Simulation summary

We ran r2SCAN on La4SrON4 (I4/mmm, #139) and found that its magnetic moment is 0.00 Bohr magnetons per atom.

When S12A7 (I-4, #82) is calculated with r2SCAN, the magnetic moment is 0.00 Bohr magnetons per atom.

We ran r2SCAN+rVV10 on chalcopyrite magnesium germanium diphosphide and found that its magnetic moment is 0.00 Bohr magnetons per atom.

When Rh2BaSi2 (P2_1/c, #14) is calculated with r2SCAN, the magnetic moment is 0.00 Bohr magnetons per atom.